DFT results

1. Li₂BaSrSb₂ in P3̄m1, #164, neutral strontium-on-lithium antisite defect (Sr_Li), 24-atom cell, from the pure elements: HSE06 (remark: doubtful: it includes the strain energy of another functional's geometry) formation energy 1.54 eV
2. Cu₃ZnAl₂ in Imma, #74, neutral aluminum-on-zinc antisite defect (Al_Zn), 24-atom cell, from the pure elements: r2SCAN formation energy 0.07 eV